First-principles data

Ni3PtPd3Mn (No. 115), with the lattice vectors of MnFe3PtNi3 / DFT (r2SCAN) (remark: doubtful) / density of states within about 0.2 eV of the Fermi energy 0.869 states/eV per atom / degree of spin polarisation around EF -52.48 % / largest single-site spin moment (m_max) 3.740 Bohr magnetons
InTiCl6 (No. 148) / DFT (r2SCAN) / density of states within about 0.2 eV of the Fermi energy 0.395 states/eV per atom / Hill-averaged shear modulus GH 21.62 GPa / Young's modulus (Voigt–Reuss–Hill average) 51.84 GPa / elastic constant C11 50.78 GPa / elastic constant C12 7.37 GPa / elastic constant C13 21.00 GPa
SnVTi2 (No. 63), with the lattice vectors of Ti2NbSn / DFT (r2SCAN) / density of states within about 0.2 eV of the Fermi energy 1.013 states/eV per atom
Ni2Pt2CoFe (No. 187), external pressure of 2 GPa / DFT (r2SCAN) / density of states within about 0.2 eV of the Fermi energy 0.651 states/eV per atom / degree of spin polarisation around EF -56.88 % / largest single-site spin moment (m_max) 3.221 Bohr magnetons